transition-state theory on rev-vdW-DF2//r2SCAN+rVV10 run on bare Mo(110), reaction [C5H4N]* + MoO2Cl2 → Cl* + [C5H4N]MoO2Cl* at a full inhibitor layer of pyridine (bound by pyridine → C5H4N* + ½ H2; 4.6 per nm²), 1.54 nm² cell, gas at 10 Pa (remark: not checked against measurements; from a constrained structure, not a true saddle; the adsorbed precursor is ionized, so this holds only at about one per cell; with estimated vibrations) finished: log10 of the rate constant of the reaction from the adsorbed state in s⁻¹ (400 °C) = 1.6
transition-state theory on optB88-vdW//r2SCAN+rVV10 run on TiN(100) (clean surface), reaction Ru(tmm)(CO)3 → Ru(tmm)(CO)2* + CO* (Ru(tmm)(CO)3 = tricarbonyl(trimethylenemethane)ruthenium) at a full inhibitor layer of 1,2-ethanedithiol (bound by ethanedithiol → C2H5S2* + ½ H2; 3.4 per nm²), lateral cell area 1.78 nm², under 10 Pa of gas (remark: not checked against measurements; an unconfirmed saddle; its electronic state is in doubt; the reference layer relaxed to a lower form; with estimated vibrations) finished: log10 of the rate constant of the reaction from the adsorbed state in s⁻¹ (250 °C) = -4.4
transition-state theory on optB88-vdW//r2SCAN+rVV10 run on (0001) surface of ruthenium with all fcc hollow sites occupied by hydrogen atoms, reaction Hf(NEtMe)4 → Hf(NEtMe)3* + NEtMe* (Hf(NEtMe)4 = tetrakis(ethylmethylamido)hafnium), lateral cell area 1.01 nm², under 10 Pa of gas (remark: r2SCAN+rVV10 missed its lab check on sticking probabilities; a lower path may exist; another reaction may be faster; crowded by its periodic images; with estimated vibrations) finished: log10 of the rate constant of the reaction from the adsorbed state in s⁻¹ (250 °C) = -3.9
transition-state theory on optB88-vdW//r2SCAN+rVV10 run on methylated amorphous SiO2 (a model of SiOCH), with 2.8 Si-CH3 and 1.4 OH per nm², carrying the product of Mo(CO)6 → Mo(CO)5* + CO, reaction Mo(CO)5* + H2 → Mo(CO)4(H2)* + CO, lateral cell area 1.45 nm², under 10 Pa of gas (remark: not checked against measurements; one patch of a glass that a learned potential made; the ligand could probably leave far faster unaided; the slab may have a lower form) finished: log10 of the rate constant of the reaction from the adsorbed state in s⁻¹ (250 °C) = 0.8
transition-state theory on rev-vdW-DF2//r2SCAN+rVV10 run on amorphous Al2O3 with 7.2×10¹⁴ OH/cm², reaction O-H* + Ru(EtCp)(dmpd) → O-Ru(dmpd)* + EtCpH (Ru(EtCp)(dmpd) = (2,4-dimethylpentadienyl)(ethylcyclopentadienyl)ruthenium), lateral cell area 1.11 nm², under 10 Pa of gas (remark: this method missed its lab check on sticking probabilities; crowded by its periodic images; one patch of a glass that a learned potential made; the slab has a lower form) finished: log10 of the rate constant of the reaction from the adsorbed state in s⁻¹ (250 °C) = -2.5
transition-state theory on rev-vdW-DF2//r2SCAN+rVV10 run on bare Cu(111), reaction HfCl4 → HfCl3* + Cl* at a full inhibitor layer of octylphosphonic acid (bound by OctPO3H2 → PC8H18O3* + ½ H2; 5.4 per nm²), less one molecule per cell,, 1.48 nm² cell, gas at 10 Pa (remark: not checked against measurements; from a constrained structure, not a true saddle; the inhibitors move aside, over an unknown barrier; the reference layer relaxed to a lower form; the top may be a constrained point on the way into the layer; with estimated vibrations) finished: log10 of the rate constant of the reaction from the adsorbed state in s⁻¹ (250 °C) = -3.3
transition-state theory on optB88-vdW//r2SCAN+rVV10 run on amorphous HfO2 with 6.7×10¹⁴ OH/cm², reaction O-H* + Hf(NEtMe)4 → O-Hf(NEtMe)3* + HNEtMe (Hf(NEtMe)4 = tetrakis(ethylmethylamido)hafnium) at a full inhibitor layer of bis(dimethylamino)dimethylsilane (bound by SiMe2(NMe2)2 + H* → SiC4H12N* + C2H7N; 1.7 per nm²), lateral cell area 1.19 nm², under 10 Pa of gas (remark: not checked against measurements; a surface atom is drawn up, over an unknown barrier; an unconfirmed saddle; one patch of a glass that a learned potential made; with estimated vibrations) finished: log10 of the rate constant of the reaction from the adsorbed state in s⁻¹ (250 °C) = -5.2, log10 of the reverse rate constant in s⁻¹ (250 °C) = 3.3, log10 of the reaction probability per collision (250 °C) = -14.0
transition-state theory on rev-vdW-DF2//r2SCAN+rVV10 run on bare (110) face of tungsten, reaction Mo(NtBu)2(NMe2)2 → Mo(NtBu)(NMe2)2* + NtBu* (Mo(NtBu)2(NMe2)2 = bis(tert-butylimido)bis(dimethylamido)molybdenum) at a full inhibitor layer of butanethiol (bound by BuSH → C4H9S* + ½ H2; 6.1 per nm²), lateral cell area 1.48 nm², under 10 Pa of gas (remark: not checked against measurements; a surface atom is drawn up, over an unknown barrier; from a constrained structure, not a true saddle; the top may be a constrained point on the way into the layer; with estimated vibrations) finished: log10 of the rate constant of the reaction from the adsorbed state in s⁻¹ (250 °C) = -79.9
transition-state theory on rev-vdW-DF2//r2SCAN+rVV10 run on OH/H-terminated Si(100)-(2×1) (one of each per dimer, all OH on the same side of the dimer row), reaction Si-H* + Ru(tmm)(CO)3 → Si-Ru(CO)3(tmm·H)* (Ru(tmm)(CO)3 = tricarbonyl(trimethylenemethane)ruthenium), lateral cell area 1.18 nm², under 10 Pa of gas (remark: this method missed its lab check on sticking probabilities; from a constrained structure, not a true saddle; with estimated vibrations) finished: log10 of the rate constant of the reaction from the adsorbed state in s⁻¹ (250 °C) = -2.4
transition-state theory on HSE06-D3(BJ)//r2SCAN+rVV10 run on Si0.5Ge0.5(100)-(2×1), with one H on each dimer atom, reaction PH2(tBu) → PH2* + tBu* (opening one of the surface's Si-Ge bonds; PH2(tBu) = (tert-butyl)phosphine), 1.22 nm² cell, gas at 10 Pa (remark: r2SCAN+rVV10 missed its lab check on sticking probabilities; a lower path may exist; one random arrangement of the alloy; with estimated vibrations) finished: log10 of the rate constant of the reaction from the adsorbed state in s⁻¹ (250 °C) = -8.2
transition-state theory on HSE06-D3(BJ)//r2SCAN+rVV10 run on β-Si3N4(0001) surface terminated with 6.0 Si-H and 6.0 NH groups per nm², reaction N-H* + RuCp2 → N-Ru(C5H5)* + CpH (RuCp2 = bis(cyclopentadienyl)ruthenium), lateral cell area 1.50 nm², under 10 Pa of gas (remark: r2SCAN+rVV10 missed its lab check on sticking probabilities; with estimated vibrations) finished: log10 of the rate constant of the reaction from the adsorbed state in s⁻¹ (250 °C) = -17.5
transition-state theory on optB88-vdW//r2SCAN+rVV10 run on OH-terminated disordered RuO2 layer on Ru(0001) at 3.8 OH/nm², modelling native ruthenium oxide, reaction O-H* + HfCp(OMe)3 → O-Hf(OMe)3* + CpH (HfCp(OMe)3 = (cyclopentadienyl)trimethoxohafnium), lateral cell area 1.57 nm², under 10 Pa of gas (remark: r2SCAN+rVV10 missed its lab check on sticking probabilities; includes a change of the surface's moments; includes a rearrangement of the surface; its electronic state is in doubt; one patch of a glass that a learned potential made; with estimated vibrations) finished: log10 of the rate constant of the reaction from the adsorbed state in s⁻¹ (250 °C) = 0.5
transition-state theory on rev-vdW-DF2//r2SCAN+rVV10 run on hydroxyl-covered hexagonal La2O3(0001) (OH coverage 10.0 nm⁻²), reaction O-H* + Ru(dmbd)(CO)3 → O-Ru(CO)3(dmbd·H)* (Ru(dmbd)(CO)3 = tricarbonyl(2,3-dimethylbutadiene)ruthenium), lateral cell area 1.20 nm², under 10 Pa of gas (remark: this method missed its lab check on sticking probabilities; a lower path may exist; other bonds change too; the slab has a lower form; the surface has many forms, and lower ones may exist; with estimated vibrations) finished: log10 of the rate constant of the reaction from the adsorbed state in s⁻¹ (250 °C) = -4.5